Simulation summary

Calculations on a (112̄0) slab of CaNiSi₂ (about 8 Å thick (on the ordered crystal's own axes), with Sr for the outermost Ca) with SG4 yield a work function φ of 3.30 eV.
Calculations on Cu₅La₄Y(110) (space group P4/mmm) (5.0 Å film) with r²SCAN+SOC yield a work function φ of 2.74 eV.
Calculations on AlCu₄Ni₂(112̄0) (space group R3m) (3.8 Å film) with DFT (PBEsol) yield a work function φ of 4.56 eV.
With DFT (PBEsol), we obtain for AuCu₂Sn₃(101̄0) (space group P3̄m1) (10.9 Å film) a work function φ of 4.39 eV.